Simulation summary

With DFT-r2SCAN, we obtain for BaCaNi in P21/m (+2% uniaxial strain along [100]) a maximum first-shell Ni–neighbour separation r_max of 2.413 angstrom and a mean transverse normal strain of -0.576 %.
With DFT-r2SCAN, we obtain for CaLaNiCu in Amm2 (-3% uniaxial strain along [001]) a maximum first-shell Ni–neighbour separation r_max of 2.522 angstrom and a mean transverse normal strain of 1.004 %.
Calculations on NiCuAl in Cmcm (+2.4% biaxial strain in the (010) plane) with DFT-r2SCAN yield a maximum first-shell Ni–neighbour separation r_max of 3.140 angstrom and a strain component in the direction normal to (010) of -1.958 %.
With DFT-r2SCAN, we obtain for CoNiAgIr in Pmm2 a maximum first-shell Ni–neighbour separation r_max of 3.044 angstrom.
Calculations on VNi5 in C2/m (+1.5% uniaxial strain along [001]) with DFT-r2SCAN yield a maximum first-shell Ni–neighbour separation r_max of 2.527 angstrom.
With DFT-r2SCAN, we obtain for Ta4NiIr7 in C2/m (-2% biaxial strain in the (001) plane) a maximum first-shell Ni–neighbour separation r_max of 2.750 angstrom and a strain component in the direction normal to (001) of 1.877 %.
Calculations on Mn2FeNi in Pmm2 (at 4 GPa) with DFT-r2SCAN yield a maximum first-shell Ni–neighbour separation r_max of 2.491 angstrom and a relative change in volume ΔV/V0 of -1.301 %.
Calculations on CoNi3Cu2Sn2 in Fmmm (at 3 GPa) with DFT-r2SCAN yield a maximum first-shell Ni–neighbour separation r_max of 2.681 angstrom and a relative change in volume ΔV/V0 of -1.654 %.
With DFT-r2SCAN, we obtain for Nb5Ni in Cmmm (-2% biaxial strain in the (001) plane) a maximum first-shell Ni–neighbour separation r_max of 3.376 angstrom and a strain component in the direction normal to (001) of 2.203 %.
Calculations on Nb4Ni in Fmmm with DFT-r2SCAN yield a maximum first-shell Ni–neighbour separation r_max of 2.899 angstrom.